crystal, symmetry, functional, computed band gap [eV]
TaNiP, Pnma, HISS, 0.00